crystal, system, method, remark, quadrupole coupling C_Q of ¹⁷O [MHz]
amorphous InGaZnO4 (cooled at 270 K/ps), "O atom (bonded to 1 In and 3 Zn; 2.82 Å from the defect) at interstitial H (charge -1; as H on metal; nearest metals Zn at 1.7 Å, In at 1.9 Å, Ga at 2.9 Å, In at 3.1 Å and Ga at 3.5 Å)", LAK on r2SCAN geometries, such values missed their lab check; a learned potential made the glass; usually not the lowest form at this charge; includes a lasting rearrangement of the glass, -1.31